DFT results

We ran DFT-LDA on zinc-blende tin carbide in F-43m, #216 (remark: doubtful: it includes the strain energy of another functional's geometry) and found that its energy relative to the P63mc structure is 2.21 meV/atom.
When 21R-silicon carbide is calculated with DFT-LDA (remark: doubtful: it includes the strain energy of another functional's geometry), the energy relative to the P63mc structure is -0.87 meV/atom.
We ran PET-OMat-S (machine-learned potential) on delta-WN in P-6m2 and found that its energy relative to the P63mc structure is 66.84 meV/atom.
When β-GaSe in P63/mmc is calculated with r2SCAN meta-GGA (remark: doubtful: it includes the strain energy of another functional's geometry), the energy relative to the P63mc structure is -0.77 meV/atom.